We ran PBEsol on FeIr (space group R-3m, rhombohedral) and found that its net magnetization is 0.00 Bohr magnetons per atom.
When EuCuP (space group P6_3/mmc, hexagonal) (on the lattice of BaCuP) is calculated with LDA, the net magnetization is 2.34 Bohr magnetons per atom.
We ran PBE+U on In3Mn3V2O14 (space group P31m, trigonal) and found that its net magnetization is 0.55 Bohr magnetons per atom.
We ran PBEsol on Re3Mn3In2C2 (space group P-4m2, tetragonal) (-4.5% biaxial strain in the (001) plane) (remark: not the ground state) and found that its net magnetization is 0.60 Bohr magnetons per atom.